Within AM05, tetragonal Lu₂Ba₃O₆ [I4/mmm] is found to have a calculated smallest direct gap of 2.559 eV.
Within HSE06, tetragonal TaIrO₄ [I4₁md] is found to have a calculated smallest direct gap of 2.514 eV.
Within MGGAC, SrNiTeO6 [P312] (+3.6% biaxial strain in the (0001) plane, other dimensions held) is found to have a calculated smallest direct gap of 1.801 eV.
trigonal SnSi₅ [P3m1] (+3% equibiaxial strain in (0001), other strain components zero) was studied in r²SCAN, where its calculated smallest direct gap equals 0.455 eV.
Within HSE06, rhombohedral AlGa₄As₅ [R3m] (at the lattice parameters of Ga₄AlP₅) is found to have a calculated smallest direct gap of 2.347 eV. In experiments on Al0.2Ga0.8As (alloy, F-43m), the band gap is 1.76 eV (film, low temperature, -400 mV bias, photocurrent onset).
Ca3WO6 [P21/c] (+1.5% shear strain between [100] and [010]) was studied in DD-r2SCANH, where its calculated smallest direct gap equals 5.905 eV.
monoclinic Pt₃HfS₃Se₅ [Pm] was studied in r2SCANh, where its calculated smallest direct gap equals 1.172 eV.
Ba2PbSnSe3S [Pm] (-1% uniaxial strain along [001]) was studied in HSE06, where its calculated smallest direct gap equals 1.836 eV.